[GGA-PBE] MoPbO3Se [Amm2]: magnetic moment per atom = 0.00 μB per atom
[PBE0] ScInN2 [P3m1], +1% [1-100] uniaxial strain: calculated minimum vertical band gap = 3.156 eV
[GGA-PBEsol] WSnO5 [Pm], biaxially strained by -0.5% in the (001) plane: calculated energy gap = 0.38 eV
[GGA-PBEsol] Sn4Ge4SeTe7 [Cm], biaxially strained by -2.25% in the (100) plane: energy relative to the unstrained structure = 6.545 meV atom⁻¹, mean biaxial stress (tension positive) = -1.613 GPa
[GGA-PBE] GaP [R-3m], +3.6% biaxial strain in the (0001) plane: energy relative to the unstrained structure = 26.06 meV atom⁻¹, mean biaxial stress (tension positive) = 5.082 GPa
[PBE+U] Fe7MnBi4O18 [P1]: maximum atom-resolved spin moment = 4.290 Bohr magnetons
[LDA] KScTi2O6 [Amm2]: calculated minimum vertical band gap = 2.922 eV
[GGA-PBEsol] GaIn4P3Sb2 [R3m], biaxially strained by -3% in the (11-20) plane: relative change in the (11-20) interplanar spacing = 2.604 %